| compound | space group | system | functional | remark | result |
|---|---|---|---|---|---|
| cesium iron chloride Cs2FeCl4 | I4/mmm | - | DFT (LDA) | - | volume 27.7 Å³ per atom |
| ordered Ti2Mg0.5Zn0.5S4 | F-43m | with the lattice vectors of Sc4MgZnS8 | DFT-PBEsol | - | density of states within about 0.4 eV of the Fermi level 0.655 states/eV per atom; spin polarisation near the Fermi level 44.65 % |
| Hf-Pd compound HfPd5 | F-43m | - | DFT-PBE | - | density of states within about 0.2 eV of the Fermi level 0.709 states/eV per atom |
| ordered Cd0.25Zn0.75O | R3m | - | MACE-MPA-0 (machine-learned potential) | - | formation energy -1.43 eV per atom |
| Fe-Co compound Fe7Co | Cmmm | - | DFT-PBEsol | - | volume 10.9 Å³ per atom |
| Ti-W-Pt-Al compound TiWPtAl | P4mm | - | SevenNet-l3i5 (machine-learned potential) | - | formation energy -0.56 eV per atom |
| cubic indium nitride | - | uniaxial strain ∥ [110]: +1.5% | DFT-PBEsol | - | energy relative to the unstrained cell 1.453 meV/atom; uniaxial stress, positive in tension 2.093 GPa |
| zirconium tungsten sulfide ZrWS4 | P-6m2 | biaxially strained by +1% in the (0001) plane | DFT-PBEsol | - | calculated band gap 0.00 eV |
| SnSi5Ge6 | Pm | - | PW91 | doubtful: it includes the strain energy of another functional's geometry | formation energy 0.07 eV per atom |
| Pb2SnSe2Te | Immm | - | DFT-PBE | - | volume 31.0 Å³ per atom |
| Hf2ZrNbS8 | P-3m1 | - | PBE+D3(BJ) | - | lattice constant a 3.544 Å; lattice constant c 22.92 Å; density 5.311 g/cm³; mean distance to the nearest neighbour 2.526 Å |
| zirconium niobium carbide ZrNbC2 | Pmmn | - | DFT-PBEsol | - | formation energy -0.81 eV per atom |